1. fluorite-type CoSi2 (Fm-3m), +1.5% shear strain between [001] and [110]: PET-MAD-S 1.6 (machine-learned potential) wavenumber of the lowest-lying optical phonon at the Brillouin zone centre (negative if imaginary) 299.2 cm^-1